Simulation summary

Calculations on the reaction O-H* + HfCp2Cl2 → O-Hf(C5H5)Cl2* + CpH (HfCp2Cl2 = dichlorobis(cyclopentadienyl)hafnium) on β-Si3N4(0001) with 6.0 OH/nm² and 6.0 NH/nm² (1.50 nm² cell) with r2SCAN+rVV10 (remark: the slab has a lower form) yield a product-state length of the newly formed Hf–O bond of 1.92 Å.

Calculations on the reaction O-H* + O-Hf(C5H5)(NMe2)2* → (O)2Hf(C5H5)(NMe2)* + HNMe2 (later ligand exchange; following O-H* + HfCp(NMe2)3 → O-Hf(C5H5)(NMe2)2* + HNMe2; the grafted Hf is bonded to one O of the surface) on amorphous SiO2 with a surface OH concentration of 4.1 per nm² (1.45 nm² cell) with r2SCAN+rVV10 (remark: one patch of a glass that a learned potential made) yield a bond distance of the new Hf-O bond in the product state of 2.02 Å.

Calculations on the reaction OH* + Hthd → thd* + H2O (Hthd = 2,2,6,6-tetramethyl-3,5-heptanedione (enol)) on amorphous HfO2 with 6.7 OH per nm² (2.39 nm² cell) with r2SCAN+rVV10 (remark: one patch of a glass that a learned potential made; other bonds change too) yield a product-state length of the newly formed Hf–O bond of 2.12 Å.

Calculations on the reaction O-H* + Hf(NMe2)4 → O-Hf(NMe2)3* + HNMe2 (first ligand exchange) on hydroxylated hexagonal La2O3(0001), with 10.0 OH per nm² (1.20 nm² cell) with r2SCAN+rVV10 yield a bond distance of the new Hf-O bond in the product state of 2.12 Å.

With r2SCAN+rVV10, we obtain for the reaction O-H* + HfCp2Cl2 → O-Hf(C5H5)Cl2* + CpH (HfCp2Cl2 = dichlorobis(cyclopentadienyl)hafnium) on amorphous Al2O3 with 7.2 OH per nm² (1.11 nm² cell) (remark: one patch of a glass that a learned potential made; the slab has a lower form) a product-state length of the newly formed Hf–O bond of 1.85 Å.

Calculations on the reaction O-H* + HfCp2Me2 → O-Hf(C5H5)Me2* + CpH (HfCp2Me2 = bis(cyclopentadienyl)dimethylhafnium) on OH-terminated amorphous TiO2 (4.1 OH nm⁻²) (1.46 nm² cell) with r2SCAN+rVV10 (remark: one patch of a glass that a learned potential made) yield a product-state length of the newly formed Hf–O bond of 1.95 Å.

Calculations on the reaction O-Hf(NEtMe)3* + H2O → O-Hf(NEtMe)2(OH)* + HNEtMe (co-reactant's ligand exchange; following O-H* + Hf(NEtMe)4 → O-Hf(NEtMe)3* + HNEtMe; the grafted Hf is bonded to two O of the surface) on hydroxylated monoclinic ZrO2(-111) with 4.5 bridging OH/nm² (1.33 nm² cell) with r2SCAN+rVV10 yield a bond distance of the new Hf-O bond in the product state of 1.95 Å.

With r2SCAN+rVV10, we obtain for the reaction O-H* + HfCp2Me2 → O-Hf(C5H5)Me2* + CpH (HfCp2Me2 = bis(cyclopentadienyl)dimethylhafnium) on OH-terminated amorphous Ta2O5 (4.7 OH nm⁻²) (1.27 nm² cell) (remark: one patch of a glass that a learned potential made; the slab has a lower form) a product-state length of the newly formed Hf–O bond of 1.97 Å.